Calculated properties

Mg₃O₅Si (P6₃mc, No. 186) by r²SCAN -> lattice thermal conductivity along the a axis at room temperature from the Boltzmann transport equation with r2SCAN 1.73 W/m·K, b-axis κ_l at room temperature obtained by solving the BTE with the r²SCAN functional 1.73 W/m·K, κ_ph ∥ c (300 K, BTE, r2SCAN) 2.18 W/m·K, phonon MFP at 50% of cumulative κ_L at room temperature from the Boltzmann transport equation with r2SCAN 2.2 nm, isotopically pure average lattice thermal conductivity at room temperature (r2SCAN, BTE) 1.90 W/m·K, four-phonon scattering fraction for heat-carrying modes at room temperature from the Boltzmann transport equation with r2SCAN 12.7 %
Na₃O₁₂PSi₂Ti₂ (Cc, No. 9) by the Bethe-Salpeter equation (on r2SCAN's bands) -> Bethe-Salpeter binding energy E_b of the first singlet exciton 1.485 eV, ΔE_ST 189.4 meV, oscillator strength of the first bright exciton along its strongest polarization direction 0.5 per nm³, total oscillator strength f_tot of the first bright exciton 0.176 per nm³, E(first non-dark singlet) − E(S_1) 120 meV, energy difference ΔE between the lowest bright exciton and the lowest singlet state 469 meV
GaTi3N2 (P63/mmc), wavelength: 633, thickness: 10 by r²SCAN -> minimum plasma energy over polarizations 2.55 eV, ratio of the second-largest to the largest principal plasma energy 1, reflectance at 633 nm 63 %, plasmonic figure of merit −ε′/ε″ at 633 nm 0.33, L* 81, a* value 3
antiperovskite CTi₃Tl by r2SCAN, from the optical spectrum -> free-carrier plasma energy 2.35 eV